Calculated properties

Mg2YPt9 (P4/mmm), Cu substituting for Mg, 1 in 4; MACE-MPA-0 (machine-learned potential); energy of substitution: 2.15 eV
Zn₂Hg₃SeTe₄ (Imm2, No. 44); r²SCAN; cell parameter a: 4.441 Å; lattice parameter b: 4.459 Å; lattice constant c: 31.62 Å
Al₂Cu₂Ni, (0001) surface slab, about 10 Å thick (on the ordered crystal's own axes); HSE06; density of states N(E) averaged over approximately E_F ± 0.2 eV: 0.388 states/eV per atom
K₂IrBr₆ (potassium hexabromoiridate(IV)) (C2/m, No. 12), (001) slab, 11.9 Å film; r²SCAN; electron work function: 5.92 eV